Compound  System  Method  Remark  Pt 4f7/2 binding energy (referenced to the Fermi level, calibrated to one measured line) [eV]  XPS chemical shift of Pt 4f7/2 from the substrate component [eV]
bare Pt(111)  surface Pt atom (bonded to 9 Pt, and to C of the adsorbate; 0.2 Å above the adsorbate-free surface's top heavy atom) beside the adsorbed product of the step ZnEt2 → ZnEt* + Et*, coverage 0.94 per nm²  PBEsol ΔSCF on r²SCAN+rVV10 geometries  its lab check passed, but had no case like this; the program warned about the relaxation's electronic state; the product may have lower forms  71.39  0.33